Crystal & Space group & System & Method & Remark & Result \\
\hline
diamond-cubic germanium & - & C_i, at the experimental lattice parameters, charge state 0 & DFT (r2SCAN) & the ground state's spin is unsure & Q_Ge (Bader, single atom at r = 1.8 Å from the defect centre) 0.49 e; average net Bader charge of 2 germanium atoms at a distance of 1.9 Å from the defect centre 0.43 e; average net Bader charge of 2 germanium atoms at a distance of 3.2 Å from the defect centre 0.02 e; Q_Ge (Bader, single atom at r = 3.4 Å from the defect centre) -0.02 e; average net Bader charge of 3 germanium atoms at a distance of 3.6 Å from the defect centre 0.00 e; Bader charge of one Ge atom 3.7 Å from the defect center (lower value of the 2 types at that distance) -0.04 e \\
α-cristobalite SiO2(101) with 4.9 single silanols per nm² & - & Ge atom (bonded to 4 F, and to O of the surface) of intact adsorbed GeF4, coverage 0.61 per nm² & r2SCAN on r2SCAN+rVV10 geometries & at best metastable, as a reacted form is lower & ground-state partial charge on Ge from Bader analysis 2.70 e; q_Bader(Ge) with the core hole (hole charge included) 3.06 e; core-hole-induced increase in the adsorbate's Bader electron count (overestimates CT) 0.17 \\
scandium trialuminide & Pm-3m, cubic & Ge substituting for Sc at the (111) antiphase boundary, one half-crystal displaced by 1/2[1-10] relative to the other & r2SCAN (VASP) & - & net atomic charge of Ge from Bader analysis, site nearest the fault plane -1.2 e; d_min(Ge–Al) at the site closest to the fault plane 2.770 Å; off-center displacement of Ge at the site closest to the fault plane 0.37 Å; Bader charge of Ge far from the fault -0.9 e; minimum Ge–Al distance far from the fault plane 2.740 Å; Ge off-site displacement (far from the fault plane) 0.19 Å \\
pristine (001) facet of C54-type TiSi2 & - & Ge atom (in GeH3; bonded to 3 H, and to Si and Ti of the surface) of reacted GeH4 (split into GeH3 (on Si and Ti) and H (on Si and Ti)), at a coverage of 0.64/nm² & r2SCAN on r2SCAN+rVV10 geometries & the thin slab distorts; the surface is metastable, as it has a lower form; other products may be lower & ground-state partial charge on Ge from Bader analysis 0.63 e; q_Bader(Ge) with the core hole (hole charge included) 0.47 e; core-hole-induced increase in the adsorbate's Bader electron count (overestimates CT) 0.86 \\
interstitial Ge in amorphous Ta4N5 & - & relaxed from the largest voids, site-averaged & DFT (r2SCAN) & a learned potential made the glass & Bader charge of Ge at the saddle point of the lowest-barrier hop -0.01 e; atomic volume of Ge from Bader analysis, saddle point of the easiest hop 16.8 Å3; on-site magnetic moment of germanium at the saddle point of the lowest-activation-energy hop 0.0 μB; shortest interatomic distance to Ge at the saddle point of the minimum-barrier jump 2.12 Å \\
(2×1)-reconstructed Si0.5Ge0.5(100) with each dimer atom capped by a single H & - & surface Ge atom (bonded to H and 2 Ge, and to Cl of the adsorbate; level with the adsorbate-free surface's top heavy atom) beside reacted SOCl2 (split into ClOS (on Si) and Cl (on Ge)), at a coverage of 0.82/nm² & r2SCAN on r2SCAN+rVV10 geometries & one random arrangement of the alloy; other products may be lower & ground-state partial charge on Ge from Bader analysis 0.74 e; q_Bader(Ge) with the core hole (hole charge included) 0.57 e \\
ruthenium & Fm-3m, cubic & germanium replacing ruthenium at the intrinsic stacking fault on the (111) plane & r2SCAN (VASP) & - & net atomic charge of Ge from Bader analysis, site nearest the fault plane 0.2 e; d_min(Ge–Ru) at the site closest to the fault plane 2.677 Å; off-center displacement of Ge at the site closest to the fault plane 0.07 Å; Bader charge of Ge far from the fault 0.2 e; minimum Ge–Ru distance far from the fault plane 2.718 Å; Ge off-site displacement (far from the fault plane) 0.00 Å \\
tantalum disilicide & P6_222, hexagonal & Si-site Ge at a (0001) planar stacking fault (SF), one half-crystal displaced by 1/6[2-1-10] relative to the other & DFT (r2SCAN) & - & net atomic charge of Ge from Bader analysis, site nearest the fault plane -0.51 e; shortest interatomic distance from Ge at the site adjacent to the fault plane (closest site) 2.593 Å; Bader charge of Ge far from the fault -0.53 e; distance between Ge and its closest neighboring atom, far from the fault 2.593 Å; relaxation volume far from the fault 2.3 Å3 \\
copper & Fm-3m, cubic & substitutional Ge on the Cu site at the maximum of the generalized stacking fault energy (GSFE) curve for 1/6[11-2] slip on the (111) plane & DFT (r2SCAN) & - & net atomic charge of Ge from Bader analysis, site nearest the fault plane -0.04 e; shortest interatomic distance from Ge at the site adjacent to the fault plane (closest site) 2.492 Å; Bader charge of Ge far from the fault -0.04 e; distance between Ge and its closest neighboring atom, far from the fault 2.548 Å; relaxation volume far from the fault 3.6 Å3 \\
argutite (germanium dioxide) & - & (H_i + N_O) complex, charge state 0 & DFT (r2SCAN) & - & Q_Ge (Bader, single atom at r = 2.8 Å from the defect centre) 2.57 e; average net Bader charge of 2 oxygen atoms at a distance of 3.0 Å from the defect centre -1.30 e; average net Bader charge of 2 oxygen atoms at a distance of 3.2 Å from the defect centre -1.30 e \\
indium arsenide & F-43m, cubic & Ge substituting for In at the (110) antiphase boundary, after a lateral shift from the ideal structure, charge state +1 & DFT (r2SCAN) & - & net atomic charge of Ge from Bader analysis, site nearest the fault plane 0.28 e; shortest interatomic distance from Ge at the site adjacent to the fault plane (closest site) 2.48 Å; Bader charge of Ge far from the fault 0.54 e; distance between Ge and its closest neighboring atom, far from the fault 2.486 Å \\
GaP & F-43m & Ge on Ga's site at the coherent twin boundary on (111), a rotation twin, charge +1 & r2SCAN (VASP) & - & net atomic charge of Ge from Bader analysis, site nearest the fault plane 0.7 e; d_min(Ge–P) at the site closest to the fault plane 2.353 Å; off-center displacement of Ge at the site closest to the fault plane 0.01 Å; Bader charge of Ge far from the fault 0.7 e; minimum Ge–P distance far from the fault plane 2.351 Å; Ge off-site displacement (far from the fault plane) 0.00 Å \\
gallium arsenide & F-43m, cubic & Ge substituting for Ga at the (110) antiphase boundary, after a lateral shift from the ideal structure, charge state +1 & r2SCAN (VASP) & - & net atomic charge of Ge from Bader analysis, site nearest the fault plane 0.3 e; d_min(Ge–As) at the site closest to the fault plane 2.456 Å; off-center displacement of Ge at the site closest to the fault plane 0.00 Å; Bader charge of Ge far from the fault 0.5 e; minimum Ge–As distance far from the fault plane 2.455 Å; Ge off-site displacement (far from the fault plane) 0.00 Å \\
Si & Fd-3m & cleavage through a sheet of Ge on Si sites in the (111) plane, 1.95 Ge per nm² or 1 per 4 primitive cells of the plane, neutral cell, cut between atomic planes 2.36 Å apart, with Ge on the relaxed surface after cleaving & DFT (r2SCAN) & - & q_Bader(Ge) -0.17 e; closest Ge-Si contact 2.36 Å; height h_Ge above the highest host surface atom 0.30 Å \\
monoclinic gallium oxide & - & (Vac_O + Ge_Ga) complex, charge +1, on the O site with 3 Ga at 1.84 to 1.94 Å and the Ga site with 4 O at 1.84 to 1.87 Å, atom: Ge with 3 O at 1.82 to 1.85 Å and 1 Ga at 2.58 Å, part of the defect & DFT (r2SCAN) & - & ground-state q_Bader(Ge) 1.53 e \\